Computed values

[r²SCAN+rVV10 shifted to the HSE06 gap] C₁₄H₁₅N₅O₆ in No. 7: refractive index at 44° from [001] at a wavelength of 589 nm = 1.50, nb(589 nm) = 1.96, real part of the refractive index at 589 nm with the electric field 27° off the a axis = 2.58
[DFT (r2SCAN)] TlCs₃F₆ in No. 139: crystal density = 4.87 g/cc
[r²SCAN+rVV10] RhSBr in No. 12: DOS effective mass m*_DOS (holes) = 2.9 m0, Nv at 300 K = 1.2e+20 per cm³, splitting of the top two valence bands = 0.17 eV
[DFT (r2SCAN)] NiFeMnSi in No. 216: occupation n_3p per Si atom = 3.2, occupied Si 3p band centre relative to EF = -4.77 eV
[r²SCAN+rVV10] Y₆Si₂SbSe₃ in No. 12, 121Sb Mössbauer spectroscopy: Sb IS vs. InSb = 1.57 mm/s, eQV_zz(Sb) = -0.76 mm/s, electric field gradient Vzz at Sb = 1.73 ×10²¹ V/m², EFG asymmetry (Sb) = 0.01
[r²SCAN+rVV10] ScLiK₂P₂ in No. 72: E_f = -0.96 eV/atom
[DFT (r2SCAN)] AlZr₂ScN in No. 123: g(EF) = 0.63 per eV per atom
[r²SCAN+rVV10] C₉H₁₀AgNO₃ in No. 4: splitting of the top two valence bands = 0.25 eV
[DFT (r2SCAN)] LiCsSi₂O₅ in No. 4: splitting of the top two valence bands = 0.03 eV
[r²SCAN+U shifted to the HSE06 gap] La4V5Si4O22 in P-1: static index of refraction (electronic only) = 2.32, high-frequency relative permittivity = 5.37, refractive index at a wavelength of 589 nm = 1.73, Δn (long-wavelength limit) = 0.542, Δn(589 nm) = 0.499, absorption threshold for vertical transitions at α = 1 μm⁻¹ = 1.33 eV
[hybrid DFT (HSE06)] V₃Se₄ in No. 12: me* = 0.65 m0
[DFT (r2SCAN)] ZrSc₂CaO₆ in No. 146: elastic stiffness C11 = 299 GPa, elastic stiffness C12 = 145 GPa, elastic stiffness C13 = 97.1 GPa, elastic stiffness C33 = 220 GPa, elastic stiffness C44 = 74.3 GPa, elastic stiffness C14 = 10.0 GPa